Calculated properties

With r²SCAN+rVV10, we obtain for C28H46Mn in P-1, #2 a site moments (Mn) of 0.89 μB. With DFT-r2SCAN, we obtain for Mg4Ir2GeSi in P-6m2 a computed band gap with spin-orbit coupling of 0.00 eV. Calculations on Sr2OTe in P4/nmm, #129 with r²SCAN + spin-orbit coupling yield a valence spin splitting of 0.00 meV, a valence spin splitting coefficient α of 0.00 eV Å, a conduction spin splitting of 0.00 meV and a conduction spin splitting coefficient α of 0.00 eV Å. Calculations on URuAl in P-62m with DFT-r2SCAN yield a density of 11 g/cm³. Calculations on La3Ir2Al4 in C2/m with DFT-r2SCAN yield a width of hyperbolic range of 0.00 eV and a mean interband ε2 from 800 to 2500 nm of 37. Calculations on CsMnS2 in C2/c, #15 with DFT-HSE06 yield a computed least direct gap of 1.34 eV. Calculations on RbHg2InS4 in I222 with DFT-HSE06 yield a computed band gap of 2.7 eV. Calculations on Cs3Zn(NO3)I4 in Pnma, #62 with r²SCAN+rVV10 shifted to the HSE06 gap yield an onset of direct absorption at 1 per μm of 4.57 eV, a computed onset above band gap of 0.10 eV, an onset of direct absorption at 10 per μm of 5.24 eV, a direct absorption at 589 nm of 0.00 per μm and an efficiency of an ideal solar cell 0.5 μm thick by direct absorption of 0.0 %. With DFT-r2SCAN, we obtain for Cu6InO8Cl in Fm-3m, #225 an elastic constant (C11) of 234 GPa, an elastic constant (C12) of 130 GPa and an elastic constant (C44) of 55.4 GPa. Calculations on Au4InSb in Cm with DFT-r2SCAN yield a reflectance (450 nm) of 69 %, a reflectance (550 nm) of 67 %, a reflectance (633 nm) of 70 % and a reflectance (650 nm) of 70 %. With DFT-r2SCAN, we obtain for LaScNi2Sn2 in P-3m1 a nearest neighbours (Ni–Sn) of 2.58 Å, a nearest neighbours (Sc–Ni) of 2.85 Å and a nearest neighbours (La–Sn) of 3.33 Å. With DFT-r2SCAN, we obtain for Ti4PTe5 in C2/m a mean Bader charge (Ti) of 1.46 e, a mean Bader charge (P) of -1.87 e and a mean Bader charge (Te) of -0.79 e. With r²SCAN + spin-orbit coupling, we obtain for C6H6F4N4O8 in P21/c a valence spin splitting of 0.00 meV, a valence spin splitting coefficient α of 0.00 eV Å, a conduction spin splitting of 0.00 meV and a conduction spin splitting coefficient α of 0.00 eV Å. Calculations on K4ReO4 in C2/m, #12 with DFT-r2SCAN yield a nearest neighbours (Re–O) of 1.89 Å and a nearest neighbours (K–O) of 2.64 Å. With DFT-r2SCAN, we obtain for monoclinic CuF2 an elastic constant (C11) of 111 GPa, an elastic constant (C12) of 67.3 GPa, an elastic constant (C13) of 74.3 GPa, an elastic constant (C22) of 108 GPa, an elastic constant (C23) of 82.3 GPa and an elastic constant (C33) of 127 GPa. Calculations on CaMn3Cl8 in R-3m with r²SCAN+U+rVV10 yield a mean Bader basin volume (Ca) of 12.6 Å³, a mean Bader basin volume (Mn) of 11.5 Å³ and a mean Bader basin volume (Cl) of 29.9 Å³.